DFT results

| Formula | Space group | Case | Theory | Remark | Result |
|---|---|---|---|---|---|
| strontium ruthenium oxide SrRu$_3$O$_9$ | P2$_1$/m | (021) surface plane, top layer 2 O, then O | DFT (r2SCAN) | - | work function 6.17 eV |
| strontium zinc fluoride Sr$_4$Zn$_3$F$_{14}$ | P$\bar{6}$2m | (11$\bar{2}$0) surface plane, top layer F, then F and 2 Zn, from the bulk band edges | DFT (r2SCAN) | - | electron affinity 2.71 eV |
| Sc$_2$Al intermetallic | P6$_3$/mmc | (10$\bar{1}$0) surface plane, top layer ScAl, then 2 Sc | DFT (r2SCAN) | - | surface energy 1.54 J/m2 |
| Pt$_{0.619}$Hf$_{0.381}$Se$_2$ | P$\bar{3}$m1 | random solid solution | hybrid DFT (HSE06) | - | calculated band gap 1.21 eV |
| Sr$_4$SbAsO | I4mm | Sb vacancy (V$_{\mathrm{Sb}}$) | r2SCAN+rVV10 with HSE06 band edges | - | emission width at 300 K (electron capture at charge +2) 0.30 eV |
| B$_2$O$_3$-II | - | Cu in an interstitial position (Cu$_{\mathrm{i}}$) | hybrid DFT (HSE06) | further charges may be stable | transition level above valence band (+2/+1) 2.11 eV; transition level below conduction band (+2/+1) 8.53 eV; transition level above valence band (+1/-1) 6.80 eV; transition level below conduction band (+1/-1) 3.84 eV |
| PrOBr | P4/nmm | O on the Br site (O$_{\mathrm{Br}}$) | hybrid DFT (HSE06) | 4f levels left out | transition level above valence band (+1/0) 1.67 eV; transition level below conduction band (+1/0) 3.86 eV; transition level above valence band (0/-1) 2.08 eV; transition level below conduction band (0/-1) 3.45 eV |
| PbBr3 | C2/m | - | r2SCAN+rVV10 | - | volume 35.1 Å³/atom |